DFT results

Formula  Symmetry  System  Method  Result
Fe3Co2Ge3 (iron cobalt germanide)  Cmcm  -  r2SCAN  site magnetic moment (max.) 2.77 Bohr magnetons; net magnetization 0.00 T; abs((N_↑ − N_↓)/(N_↑ + N_↓)) at EF 0.00 %
Ba5Ta4O15  P-3m1  -  DD-r2SCANH with spin-orbit coupling  DD-r²SCANH direct–fundamental gap difference Eg,dir − Eg 0.01 eV
LiY4Si3  I4/mcm  -  r2SCAN  ΔEf -0.74 eV atom⁻¹
intermetallic Sc3MgNi4  R-3m  -  r2SCAN  ΔEf -0.40 eV atom⁻¹
AgAl31Sn16Te16 (silver aluminum tin telluride)  P2  -  HSEsol  net magnetic moment μ 0.00 Bohr magnetons per atom
BaGeN2  Cmce  substitutional gallium impurity at the germanium site  r2SCAN, against HSE06's band edges  acceptor energy level EA measured from the top of the valence band 0.56 eV; depth of the defect's deepest level from the nearer band edge 0.56 eV
Zn3Re4Si5O6N10  R3m  no spin  r2SCAN  crystallographic density Dx 8.00 g/cm^3; cohesive energy per atom 5.51 eV atom⁻¹
Li2GeSe2S  Cmc2_1  -  r2SCAN+rVV10  ΔEf -0.92 eV atom⁻¹
Nb14O17 (niobium oxide)  Cmmm  (010) surface  r2SCAN  electron work function 2.97 eV
Ti4Au4N3 (titanium gold nitride)  P-6m2  -  r2SCAN  ΔEf -1.16 eV atom⁻¹
Mg4In4SiTe12  I-4  -  r2SCAN+rVV10  modulus of elasticity in shear 14 GPa; Young's modulus (Y) 37 GPa
CaPm31N31S  P-1  -  r2SCAN  crystallographic density Dx 7.74 g/cm^3; formation energy with respect to competing phases 27 meV per atom